Computed values

## interfacial P in the Cu(111)/N-TiN(111) coincidence interface (N-terminated TiN), 1 solute per 0.66 nm², 4:3 surface unit cell match, twist angle 30°, TiN strain -2.4% and -2.4%
r2SCAN results
remark: not checked against measurements; an idealized interface, with no sites tried inside the TiN
free-surface segregation energy of a solute from a substitutional site in bulk Cu to the TiN fracture surface (negative if bound): -1.97 eV

## gaseous W(NtBu)(NMe2)2, name: (tert-butylimido)bis(dimethylamido)tungsten
ωB97M-V//ωB97X-D3(BJ) results
W 5d contribution to the orbital from which the electron is removed in vertical ionisation: 67 %
W 6s contribution to the orbital from which the electron is removed in vertical ionisation: 30 %
r.m.s. radius of the orbital that loses an electron on vertical ionisation: 1.5 Å